{"formula": "TiN", "sg": "Fm-3m", "case": "cleavage through a sheet of W on Ti sites in the (100) plane, 2.79 W per nm² or 1 per 4 primitive cells of the plane, neutral cell, cut between atomic planes 2.12 Å apart, with Ti and N outermost on both sides", "xc": "r²SCAN", "remark": "not checked against measurements", "change in rigid work of separation per W atom relative to the pure crystal [eV]": 0.13, "ideal cleavage strength (rigid separation) [GPa]": 33.8, "change in peak cohesive stress (σ_max − σ_max,pure)/σ_max,pure [%]": 5.7}